DFT results

Compound  Symmetry  Case  Theory  Remark  Result
Y3CoZn2  P4/mmm  at 2 GPa  DFT-PBEsol  doubtful: the average over energy may be far from the value at the Fermi level itself, and can even change the other way  density of states within about 0.2 eV of the Fermi level 0.778 states/eV per atom
cubic LaMg<sub>2</sub>Nd  #225  -  DFT (LDA)  not the ground state  density of states within about 0.2 eV of the Fermi level 4.138 states/eV per atom; mean Fermi velocity 0.770 10⁵ m/s; spin polarisation near the Fermi level 73.49 %; largest spin moment on one atom 3.382 μB
SnS  Pm-3m  -  HSE12  -  density of states within about 0.2 eV of the Fermi level 0.326 states/eV per atom; mean Fermi velocity 6.906 10⁵ m/s
NiSn  C2/m  -  DFT-PBEsol  -  density of states within about 0.2 eV of the Fermi level 0.351 states/eV per atom
tetragonal Pb<sub>2</sub>ScKO<sub>6</sub>  #123  at 6 GPa  DFT-r2SCAN  -  density of states within about 0.2 eV of the Fermi level 0.109 states/eV per atom
monoclinic NbK<sub>2</sub>Cl<sub>2</sub>Br<sub>4</sub>  #12  at 1 GPa  DFT-PBEsol  -  density of states within about 0.2 eV of the Fermi level 0.919 states/eV per atom
face-centered cubic gold  -  +2.4% uniaxial strain along [110]  HSEsol  -  density of states within about 0.2 eV of the Fermi level 0.232 states/eV per atom; mean Fermi velocity 16.50 10⁵ m/s
orthorhombic GaZn<sub>3</sub>Sr<sub>4</sub>  #25  -  DFT-HSE06  -  density of states within about 0.2 eV of the Fermi level 0.638 states/eV per atom; shear modulus (Hill average) 13.59 GPa; Young's modulus (Hill average) 34.59 GPa; Poisson's ratio (Hill average) 0.273; longitudinal speed of sound in a polycrystal 3.321 km/s; transverse speed of sound in a polycrystal 1.857 km/s
orthorhombic Ga<sub>2</sub>Ti  #65  +2.4% uniaxial strain along [010], other dimensions held  DFT-r2SCAN  -  density of states within about 0.2 eV of the Fermi level 0.415 states/eV per atom; energy relative to the unstrained cell 4.581 meV/atom; uniaxial stress, positive in tension 4.438 GPa
rhombohedral In<sub>4</sub>Ge<sub>3</sub>  #166  -  DFT-r2SCAN  -  density of states within about 0.2 eV of the Fermi level 0.442 states/eV per atom
hexagonal Hg<sub>3</sub>Ru<sub>2</sub>Y  #191  -  PBEsol+SOC  -  density of states within about 0.2 eV of the Fermi level 0.938 states/eV per atom; largest spin moment on one atom 0.787 μB; largest orbital moment on one atom, in size 0.111 μB
monoclinic Fe<sub>2</sub>Zr<sub>2</sub>Ta<sub>3</sub>  #12  -1.2% biaxial strain in the (001) plane  SCAN+rVV10  -  density of states within about 0.2 eV of the Fermi level 0.775 states/eV per atom
tetragonal Bi<sub>2</sub>Rh<sub>2</sub>Ba  #139  -  rev-vdW-DF2  -  density of states within about 0.2 eV of the Fermi level 1.002 states/eV per atom
trigonal Pd<sub>2</sub>LaBaP<sub>2</sub>  #164  -3.6% biaxial strain in the (0001) plane, other dimensions held  DFT-PBEsol  -  density of states within about 0.2 eV of the Fermi level 0.275 states/eV per atom; energy relative to the unstrained cell 50.86 meV/atom; mean in-plane stress, positive in tension -11.14 GPa
tetragonal Al<sub>2</sub>CdMn  #139  -  PBEsol+SOC  not the ground state  density of states within about 0.2 eV of the Fermi level 0.433 states/eV per atom; largest spin moment on one atom 1.476 μB; largest orbital moment on one atom, in size 0.028 μB
orthorhombic CoPtNiSi3  Pmm2  -  DFT-HSE06  -  density of states within about 0.2 eV of the Fermi level 0.379 states/eV per atom
RuCoCu2Al2  Fmm2  -  HSEsol  -  density of states within about 0.2 eV of the Fermi level 0.158 states/eV per atom; spin polarisation near the Fermi level 15.65 %; largest spin moment on one atom 2.145 μB
tetragonal GaCu<sub>8</sub>  #139  +2% uniaxial strain along [001]  DFT-r2SCAN  -  density of states within about 0.2 eV of the Fermi level 0.302 states/eV per atom; energy relative to the unstrained cell 0.877 meV/atom; uniaxial stress, positive in tension 1.252 GPa
WPd2Ni2  C2/m  -  AM05  -  density of states within about 0.2 eV of the Fermi level 0.827 states/eV per atom
ZrVNi2Si4  P4mm  -  DFT (LDA)  -  density of states within about 0.2 eV of the Fermi level 0.763 states/eV per atom; largest spin moment on one atom 0.000 μB
tetragonal NiIr  #141  -  DFT-r2SCAN  -  density of states within about 0.2 eV of the Fermi level 1.052 states/eV per atom; mean Fermi velocity 3.577 10⁵ m/s; shear modulus (Hill average) 144.2 GPa; Young's modulus (Hill average) 373.9 GPa; elastic constant C11 423.1 GPa; elastic constant C12 254.6 GPa
HfNbCoGe2  C2/m  +2% biaxial strain in the (001) plane  DFT-r2SCAN  -  density of states within about 0.2 eV of the Fermi level 0.523 states/eV per atom; energy relative to the unstrained cell 11.30 meV/atom; mean in-plane stress, positive in tension 5.696 GPa
SrCd2InGe  I4mm  -  WC  -  density of states within about 0.2 eV of the Fermi level 0.227 states/eV per atom
hexagonal PtCo<sub>6</sub>Rh  #187  -  rVV10  -  density of states within about 0.2 eV of the Fermi level 0.833 states/eV per atom; spin polarisation near the Fermi level -40.93 %; largest spin moment on one atom 1.715 μB
ScAuGa  P-62m  -  DFT-r2SCAN  -  density of states within about 0.2 eV of the Fermi level 0.241 states/eV per atom
Cu3Au-type SnPt<sub>3</sub>  -  -1% uniaxial strain along [111]  DFT-HSE06  -  density of states within about 0.2 eV of the Fermi level 0.218 states/eV per atom; mean Fermi velocity 3.880 10⁵ m/s; energy relative to the unstrained cell 1.240 meV/atom; uniaxial stress, positive in tension -2.452 GPa
orthorhombic Pd<sub>3</sub>PtNb<sub>2</sub>  #25  -  DFT (LDA)  -  density of states within about 0.2 eV of the Fermi level 0.628 states/eV per atom
cubic Cr<sub>4</sub>TaTi  #216  -  rev-vdW-DF2  -  density of states within about 0.2 eV of the Fermi level 0.663 states/eV per atom
tetragonal Ag<sub>5</sub>Ti<sub>2</sub>  #139  -  DFT-PBEsol  -  density of states within about 0.2 eV of the Fermi level 0.448 states/eV per atom
orthorhombic HfSe<sub>3</sub> (hafnium triselenide)  #63  +0.5% biaxial strain in the (010) plane  rev-vdW-DF2  -  density of states within about 0.2 eV of the Fermi level 0.115 states/eV per atom; energy relative to the unstrained cell 0.314 meV/atom; mean in-plane stress, positive in tension 0.597 GPa
tetragonal InNiLa<sub>2</sub>Mg  #123  +1.5% shear strain between [110] and [001]  DFT-r2SCAN  -  density of states within about 0.2 eV of the Fermi level 0.777 states/eV per atom; energy relative to the unstrained cell 0.467 meV/atom; shear stress 0.352 GPa
orthorhombic Pd<sub>3</sub>ZrSi<sub>5</sub>  #44  -  DFT-PBEsol  -  density of states within about 0.2 eV of the Fermi level 0.384 states/eV per atom